DFT results

DFT (PBE) gives CdP₄Sb₂Zn₂ [No. 111] (remark: doubtful: the cell and its end members may not have kept one structure) a mixing energy relative to Zn₃Sb₂P₄ and Cd₃Sb₂P₄ in the P4̄3m structure of -6.538 meV per atom.